Computed values

r2SCAN+rVV10 predicts that a W atom (in C10H24N3W; bonded to 3 N, and to 3 N and Al of the surface) of reacted W(NtBu)2(NMe2)2 (split into C10H24N3W (on Al and N) and C2H6N (on Al)) on bare AlN(10-10) (coverage 0.59 per nm²) (remark: other products may be lower) has a W-N bond length (min) of 1.73 Å, a largest bond length d(W–N) of 2.19 Å, a closest W–N contact distance to the surface of 2.13 Å, a maximum bond length r_max(W–N_surf) of 2.69 Å, a length of the W-Al bond to the substrate of 2.61 Å and a vertical offset Δz from the highest non-H atom of the pre-adsorption surface of 1.5 Å.